When C19H13BrOS (P-1) is calculated with r²SCAN+rVV10, the electron effective mass along a direction 6° from [1−10] is 2.5 m_0, the effective electron mass at 12° to the c direction is 8.4 m_0 and the electron effective mass along a direction 24° from [111] is 11 m_0. We ran r²SCAN+rVV10 on CaSb₄Te₇ (P-3m1) and found that its m_e* in the ab plane is 0.34 m_0 and its electron effective mass along [001] is 1.5 m_0. We ran r²SCAN+U on ZnV2O4 (Cm) and found that its conduction-band effective mass along a is 12 m_0 and its electron effective mass along the b axis is 17 m_0. When Rb2AuBr (Cmcm) is calculated with r²SCAN+rVV10, the conduction-band effective mass along a is 0.31 m_0 and the electron effective mass along [001] is 0.52 m_0. We ran r2SCAN on perovskite CaZrS3 (Pnma) and found that its conduction-band effective mass along a is 0.48 m_0, its electron effective mass along the b axis is 0.65 m_0 and its electron effective mass along [001] is 0.67 m_0. When ScTeI (Pmmn) is calculated with r²SCAN+rVV10, the conduction-band effective mass along a is 0.73 m_0, the electron effective mass along the b axis is 0.84 m_0 and the electron effective mass along [001] is 1.8 m_0. When Y₃TaO₇ (Cmcm) is calculated with r2SCAN, the electron effective mass along [001] is 1.1 m_0, the electron effective mass along the b axis is 2.5 m_0 and the conduction-band effective mass along a is 4.5 m_0. When C₁₄H₁₈N₄O₂ (P-1) is calculated with r²SCAN+rVV10, the electron effective mass along a direction 10° from [110] is 8.8 m_0 and the conduction-band effective mass at 13° from the a axis is 35 m_0. We ran r²SCAN+rVV10 on CaAl2Si2-type BaMg₂As₂ (P-3m1) and found that its m_e* in the ab plane is 0.29 m_0 and its electron effective mass along [001] is 1.6 m_0. We ran r²SCAN+rVV10 on AcPtBr (P-3m1) and found that its m_e* in the ab plane is 1.2 m_0 and its electron effective mass along [001] is 11 m_0. We ran r2SCAN on gallium monoxide (P4₁2₁2) and found that its m_e* in the ab plane is 0.80 m_0 and its electron effective mass along [001] is 1.1 m_0. We ran r²SCAN+rVV10 on Li₂AgPuCl₈ (P-1) and found that its electron effective mass along a direction 4° from [1−10] is 3.8 m_0 and its effective electron mass at 3° to the c direction is 4.5 m_0. When ordered Sr₁.₅Ca₀.₅MnO₄ (P4mm) is calculated with r²SCAN+U, the m_e* in the ab plane is 0.29 m_0. We ran r2SCAN on NdHo₃S₆ (P2₁/m) and found that its electron effective mass along the b axis is 0.41 m_0, its electron effective mass at 10° from the normal to the ab plane is 0.91 m_0 and its conduction-band effective mass at 10° from the a axis is 1.5 m_0. When SrIn₂UCl₈ (Pmmm) is calculated with r²SCAN+rVV10, the conduction-band effective mass along a is 4.1 m_0 and the electron effective mass along the b axis is 16 m_0. When Rb₂CuNiO₄ (Fdd2) is calculated with r²SCAN+U, the conduction-band effective mass along a is 0.67 m_0. We ran r²SCAN+rVV10 on C₂₂H₃₀CdCl₂N₁₀O₆S₂ (P-1) and found that its electron effective mass along a direction 5° from [101] is 3.1 m_0, its electron effective mass along a direction 6° from [10−1] is 12 m_0 and its conduction-band effective mass along the ac-plane normal is 46 m_0. When CsPrCr₂O₈ (P-3m1) is calculated with r2SCAN, the m_e* in the ab plane is 1.5 m_0 and the electron effective mass along [001] is 4.8 m_0. We ran r²SCAN+rVV10 on Rb₃Sc₂PuS₆ (C2/m) and found that its conduction-band effective mass along a is 4.2 m_0, its electron effective mass along the b axis is 9.9 m_0 and its effective electron mass along c* is 40 m_0. When Ag₂ZrBr₆ (R-3) is calculated with r²SCAN+rVV10, the m_e* in the ab plane is 1.2 m_0. We ran r2SCAN on KTl₂Zn₂F₇ (I4/mmm) and found that its m_e* in the ab plane is 0.50 m_0 and its electron effective mass along [001] is 31 m_0. When TlSmMo₂O₈ (Pbcn) is calculated with r2SCAN, the electron effective mass along [001] is 1.9 m_0, the conduction-band effective mass along a is 2.0 m_0 and the electron effective mass along the b axis is 2.7 m_0. When Mn3Sn3Te2O16 (Cm) is calculated with r²SCAN+U, the electron effective mass along the b axis is 1.9 m_0 and the conduction-band effective mass along a is 2.4 m_0. When SrAg₂SnSe₂S₂ (C2) is calculated with r²SCAN+rVV10, the effective electron mass at 3° to the c direction is 0.20 m_0, the electron effective mass along the b axis is 0.31 m_0 and the electron effective mass at 3° from the normal to the bc plane is 0.45 m_0.